First-principles data

Q: What does HSE06 hybrid DFT give for Ta on Zr's site next to Y on Zr's site in monoclinic ZrO2 [P21/c] (charge -1, spin 1/2, about C1 symmetry, nucleus: Zr with 7 O at 2.05 to 2.28 Å, 3.43 Å from the atom with the most spin) (remark: not checked against measurements)?
A: The e²qQ/h (⁹¹Zr) is -23.6 MHz and the electric field gradient asymmetry parameter is 0.10.

Task: estimate the HSE06 hybrid DFT result for a F–Mg defect pair (F_O–Mg_Hf) in HfZrO4 [Pc, No. 7] (polar orthorhombic phase, Hf and Zr in alternate (001) planes, charge 0, spin 1/2, on the O site with 1 Hf and 2 Zr at a mean 2.11 Å, about C1 symmetry, nucleus: Zr with 7 O at 2.01 to 2.27 Å, 2.27 Å from the atom with the most spin) (remark: this charge is never the stable one).
Answer: e²qQ/h (⁹¹Zr) -34.9 MHz, electric field gradient asymmetry parameter 0.54, Voronoi atomic spin population ρ -0.010 electrons, l = 0 projected spin population in the atom's PAW sphere -0.002 electrons and d-orbital spin population in the atom's PAW sphere -0.008 electrons